Crystal, Symmetry, Method, States at the Fermi level [per eV per atom]
Ni2ZnAl2, P-3m1, DFT (r2SCAN), 0.38